Calculations on the aqueous cleavage of the Ga-N bond of Ga(OH)2(H2O)-NHGa(OH)2(H2O) (a cluster model of GaN) by NH2OH (by its O) (extra explicit waters: 3, etchant: 1 M, path: new group binds to the metal first) with ωB97M-V/SMD//B3LYP-D4 (remark: this method missed its lab check; the metal has fewer neighbors than in many solids, so may react far more easily than its film; the metal may hold too few waters; ωB97M-V's barriers on metals are below measured ones; forms with a further bridge, which can be much lower, were left out) yield a Gibbs free energy barrier at 25 °C (largest rise from the reactants or any preceding minimum) of 57.7 kJ mol⁻¹ and a per-bond log10 TST rate (rate in s⁻¹) for 1 M etchant at T = 25 °C of 2.7.
With binary-encounter-Bethe (BEB) theory on Hartree-Fock orbitals with an ωB97M-V threshold, we obtain for gaseous CoH(CO)2 (name: dicarbonylhydridocobalt) (remark: not checked against measurements; its ionization threshold is unsure; Hartree-Fock's electronic state may differ from DFT's) an electron-impact ionization rate constant (Maxwellian EEDF, Te = 2 eV) of 2.2e-16 m³/s, an electron-impact ionization rate constant (Maxwellian EEDF, Te = 3 eV) of 1.5e-15 m³/s, an electron-impact ionization rate constant (Maxwellian EEDF, Te = 5 eV) of 8.9e-15 m³/s and an electron-impact ionization rate constant (Maxwellian EEDF, Te = 10 eV) of 4.7e-14 m³/s.
Calculations on the etch step (*Si)3SiH + HCl(g) → (*Si)3SiCl + H2(g) (HCl replacing H) on (111) surface of silicon with one H atop every top-layer Si atom (periodic surface cell, 1.15 nm² in area) with transition-state theory on rev-vdW-DF2//r2SCAN+rVV10 (remark: r2SCAN+rVV10 missed its lab check on barriers) yield a log10 of the rate per vacant site in s⁻¹ for barrier crossing from the gas phase, 1 Torr and 25 °C of -15.7, a log10 of the rate per vacant site in s⁻¹ for barrier crossing from the gas phase, 1 Torr and 250 °C of -7.6, a log10 of the rate per vacant site in s⁻¹ for barrier crossing from the gas phase, 1 Torr and 600 °C of -3.2 and a log10 of the rate constant (s⁻¹) from the adsorbed state at 25 °C of -8.7.
Calculations on Na on Mo's site in 2H-MoS2 (space group P63/mmc) (with the pure elements as reservoirs) with rev-vdW-DF2 with HSE06 band edges (remark: not checked against measurements) yield a defect formation enthalpy with the Fermi energy at midgap of 5.06 eV and a most stable charge state with the Fermi level at midgap of -1 e.
With rev-vdW-DF2//r2SCAN+rVV10, we obtain for the reaction O-H* + Ru(acac)2(CO)2 → O-Ru(acac)(CO)2* + Hacac (Ru(acac)2(CO)2 = bis(acetylacetonato)dicarbonylruthenium) at a full inhibitor layer of (dimethylamino)trimethylsilane (bound by SiMe3(NMe2) + H* → SiC3H9* + C2H7N; 0.7 per nm²) on SiOCH model surface of methylated a-SiO2 (2.8 Si-CH3/nm², 1.4 OH/nm²) (1.45 nm² of surface per supercell) (remark: not checked against measurements; from a constrained structure, not a true saddle; one patch of a glass that a learned potential made; the slab may have a lower form; the top may be a constrained point on the way into the layer) an apparent barrier (transition state vs. separated reactants) of 1.35 eV and a change in transition-state energy due to the inhibitor (inhibited − uninhibited, most favorable site on each) of 0.97 eV.
Calculations on atomic chlorine adsorbed on the (0001) surface of hexagonal elemental ruthenium (space group P6_3/mmc) (Cl adsorbed in an fcc hollow at the close-packed B-type step ({111}-like microfacet) and coordinated to 2 edge and 1 terrace Ru, one adsorbate per 8.1 Å of step, unreconstructed stepped (01-19) surface, alternating A- and B-type steps, average terrace width 10.5 Å) with PBEsol (remark: not checked against measurements) yield an energy relative to the most stable terrace site of -0.24 eV.
With rev-vdW-DF2//r2SCAN+rVV10, we obtain for H2S on an unpassivated rutile GeO2(110) surface (coverage 0.93 per nm², reacted: split into SH (on Ge) and H (on O), 1 S-H bond opened) (remark: not checked against measurements; depends on the slab's thickness) a reactive adsorption energy from the gas (negative if exothermic) of -1.38 eV.
Calculations on the first transition state in the aqueous cleavage of the Si-N bond of Si(NH2)2(OH)-NHSiH3 (a cluster model of silicon nitride) by water (helped by H2SO4) (3 further explicit waters, etchant at 1 mol/L, its parts already together, associative path; at this point: Si-O forms) with B3LYP-D4/C-PCM yield a distance between the central Si and the leaving N of 1.682 Å, a magnitude of the unstable-mode frequency of 90 1/cm, a forming Si–O bond distance of 2.477 Å and an angle between the incoming and leaving groups at the reaction center of 84 degrees.
With r2SCAN+rVV10, we obtain for an inhibitor layer of butyl(dimethylamino)dimethylsilane (bound by SiMe2(nBu)(NMe2) + H* → SiC6H15* + C2H7N) on a-Al2O3 with a surface OH coverage of 7.2 per nm² (A = 1.11 nm², θ = 0.9 molecules nm⁻²) (remark: one patch of a glass that a learned potential made; the slab has a lower form) a HOMO level of the slab relative to vacuum of -6.28 eV and a slab CBM vs. vacuum of -2.16 eV.
Calculations on a substitutional Mn impurity at the Si site in 4H-carborundum (4H polytype, charge -2, spin 5/2, on the hexagonal site of Si, about C3v symmetry, nucleus: C with 4 Si at 1.88 to 1.90 Å, 3.61 Å from the atom with the most spin, mean of 3 alike) with r2SCAN on HSE06 geometries (remark: in a test radical the isotropic part was over 25% off the all-electron value) yield an isotropic ¹³C hyperfine coupling constant of 0.59 MHz and an axial component b of the carbon-13 hyperfine tensor (A∥ = a + 2b) of 0.37 MHz.
Calculations on N at the Σ5 (001) twist grain boundary in bcc Mo (most stable site, one solute atom per 0.99 nm²) with r2SCAN yield a distance from the N solute to the nearest Mo atom of 2.10 Å, a N solute charge from Bader analysis of -1.50 e and a Voronoi cell volume of the N solute of 10.0 Å3.
Calculations on the gas-phase dissociative ionization e⁻ + Mo(CO)4(SMe2) → Mo(CO)3(SMe2) + CO⁺ + 2 e⁻ with ωB97M-V//ωB97X-D3(BJ) (remark: not checked against measurements) yield a reaction threshold energy from thermochemistry at 0 K of 15.75 eV.
Calculations on a (111) superlattice composed of the perovskites SrTiO3 and BaTiO3 (R3m symmetry, 1/3 cation layers per period, zero-stress geometry, a ≤ b ≤ c in pseudocubic notation, single-domain state at constant strain and 0 K) with PBEsol (remark: the same calculation in r2SCAN+rVV10 missed its lab check; the cell is polar, so this may be a frozen ferroelectric's response; omits the quantum motion that keeps real SrTiO3 non-polar) yield a finite-field dielectric constant along the stacking direction between ±1 MV/cm of 46.9, a polarization induced by 1 MV/cm (normal to the layers, in the stiffer sense) of 3.63 μC/cm², an energy density stored at 1 MV/cm (normal to the layers, in the stiffer sense) of 1.75 J/cm³, a polarization induced by 1 MV/cm (normal to the layers, in the softer sense) of 4.50 μC/cm² and an energy density stored at 1 MV/cm (normal to the layers, in the softer sense) of 2.34 J/cm³.
With r2SCAN+rVV10, we obtain for the band of the O-H stretch of hydrogen-bonded OH bonded to two Hf (the higher in wavenumber of 2 such; one mode per cell) at the reacting site after the step O-H* + WF6 → O-WF5* + HF on hydroxylated monoclinic HfO2(-111), with 2.3 terminal OH and 2.3 bridging OH per nm² (1.3 nm² cell) (remark: not checked against measurements; the product may have lower forms) an IR band intensity per simulation cell (electric field along the surface normal) of 81 km/mol.
Calculations on the In–Tl pair (neutral atoms, isolated) (zero of energy at infinitely separated atoms, lowest electronic state obtained) with scalar-relativistic r2SCAN (remark: not checked against measurements) yield a V(r = 0.9 Å) of 527.7 eV, a V(r = 1 Å) of 337.1 eV and a V(r = 1.1 Å) of 220.3 eV.
With optB88-vdW//rev-vdW-DF2, we obtain for the reaction Co(acac)3(g) + 2 SiH3Cl(g) → CoSi2(s) + 2 CH3CCH(g) + 3 CH2CO(g) + 3 CO(g) + 11/2 H2(g) + 2 HCl(g) (acac: acetylacetonate) (remark: this method missed its lab check, putting depositions too far uphill) a ZPE-uncorrected reaction energy (electronic energies only) of 13.56 eV, a reaction free energy ΔG(T = 200 °C, pi = 1 bar for each gas) of 3.11 eV, a reaction free energy ΔG(T = 300 °C, pi = 1 bar for each gas) of 1.26 eV and a reaction free energy ΔG(T = 400 °C, pi = 1 bar for each gas) of -0.59 eV.